Compound & Symmetry & Case & Method & Remark & ΔE vs. the undeformed cell [meV/atom] \\
\hline
TiRh & No. 123 & (001)-plane biaxial strain: +2% & r2SCAN-L & doubtful & 5.538 \\